{"compound": "CdGaSbSe", "space_group": "R3m", "system": "Mn on Ga's site, in the growth that favours it most", "method": "r2SCAN+rVV10 with HSE06 band edges", "defect formation energy at the valence band maximum (q = 0) [eV]": 1.18, "defect formation energy at the valence band maximum (q = -1) [eV]": 1.38}